With PBEsol, we obtain for the (100) surface of Cd2SSe (Pmmn) (3.9 Å film) a surface energy of 0.45 J/m2. Calculations on a (1 0 0) slab of ScNb₂B₄ (scandium niobium boride) (Immm, orthorhombic) (7.8 Å film) with N12 (remark: doubtful: it includes the strain energy of another functional's geometry) yield a surface energy of 3.82 J/m2. With r2SCAN+D4, we obtain for a (0 1 0) slab of AgCdAlTe₃ (silver cadmium aluminum telluride) (Cm, monoclinic) (6.6 Å film) a surface energy of 0.38 J/m2. Calculations on a (112̄0) slab of Ni-Al compound NiAl₆ (R3̄, rhombohedral) (11.0 Å film) with LDA (remark: doubtful: it includes the strain energy of another functional's geometry) yield a surface energy of 1.12 J/m2. With r2SCAN, we obtain for the (11-20) surface of δ-Pd2Al3 (P-3m1) (8.4 Å film) a surface energy of 1.50 J/m2. Calculations on a (112̄0)-oriented HCoOCl surface (P6₃mc, hexagonal) (4.9 Å film) with PBEsol yield a surface energy of 0.25 J/m2. Calculations on a (1 1 0)-oriented fluorite PaO₂ surface (9.5 Å film) with r2SCAN+SOC (remark: doubtful: it includes the strain energy of another functional's geometry) yield a surface energy of 1.50 J/m2. Calculations on a (1 1 1)-oriented Te surface (Pm3̄m, cubic) (9.1 Å film) with HSE06 (remark: doubtful: it includes the strain energy of another functional's geometry) yield a surface energy of 0.35 J/m2.